Computed values

## tetragonal FeIr5Mn3Sc (space group I41md)
r2SCAN results
ΔHf: -0.46 eV per atom

## LiNbCl6 (space group R-3)
r²SCAN+rVV10 results
volume: 22.9 A^3/atom

## rhombohedral Cs2Mn2O9Se2 (space group R3m)
r²SCAN+U results
highest magnetic moment on any atom: 2.61 Bohr magnetons
magnetic polarization J: 0.00 T
energy of the lowest non-ferromagnetic order relative to the ferromagnetic state: -61 meV per magnetic atom

## YSc5Al2 (space group Amm2)
PBE results
ΔHf: -0.24 eV per atom

## tetragonal PPbPt3 (space group P4/nmm)
r²SCAN+rVV10 results
ΔHf: -0.34 eV per atom

## triclinic ordered Hg0.75Zn0.25I (space group P-1)
r²SCAN+D4 results
net magnetization: 0.00 μB/atom

## hexagonal AuBa2LiP2 (space group P-6m2)
r²SCAN+rVV10 results
ΔHf: -1.07 eV per atom

## cubic perovskite NbO3Sr (space group Pm-3m)
HSE06 results
ΔHf: -2.88 eV per atom